DFT results

Au3Ba6SbAs2 (space group Immm, #71) by MGGAC (remark: doubtful) → directionally averaged hole effective mass (harmonic mean) 0.532 m0
CaOBr (space group C2/m), sheet, 3 layers by r2SCAN meta-GGA (remark: doubtful) → directionally averaged hole effective mass (harmonic mean) 4.405 m0
Ag2SrS2 (space group P-3m1, #164) by LAK → directionally averaged hole effective mass (harmonic mean) 0.523 m0
Sr6Se2Te3S (space group Cm, #8) by r2SCAN meta-GGA → directionally averaged hole effective mass (harmonic mean) 0.490 m0, E_mix (ref. Sr3SeTe2 and Sr3SeS2, both P-3m1) 20.16 meV/atom
SnMn2Sr2O8 (space group C2/m, #12) by r2SCAN meta-GGA → directionally averaged hole effective mass (harmonic mean) 2.908 m0, largest on-site spin moment 2.633 μB
CuGd3O6 (space group P-1, #2) by r2SCAN meta-GGA (remark: doubtful) → directionally averaged hole effective mass (harmonic mean) 1.377 m0
Ba3SrCu2Si4O14 (space group Cm) by DFT (PBEsol) (remark: doubtful) → directionally averaged hole effective mass (harmonic mean) 2.561 m0
Rb2AsSnH (space group P2_1/m, #11) by r2SCAN meta-GGA → directionally averaged hole effective mass (harmonic mean) 0.531 m0
Ir2S3 (space group Pbcn) by DFT (PBEsol) → directionally averaged hole effective mass (harmonic mean) 0.801 m0
FeCrNa6Si2C2O14 (space group Pm, #6) by r2SCAN meta-GGA (remark: not the ground state; doubtful) → directionally averaged hole effective mass (harmonic mean) 5.040 m0
GaScY2N4 (space group C2/m, #12) by r²SCAN+D3(BJ) → directionally averaged hole effective mass (harmonic mean) 0.518 m0
Bi2Sb6Te9S3 (space group Pm) by DFT (PBEsol) → directionally averaged hole effective mass (harmonic mean) 0.330 m0